Computed values

| compound | system | functional | shortest bond from adsorbate Ge to surface W [Å] |
|---|---|---|---|
| GeH4 on an otherwise clean W(110) surface | coverage 0.88 per nm², reacted: split into GeH (on W) and 3 × H (on W), 3 Ge-H bonds opened | RPBE | 2.54 |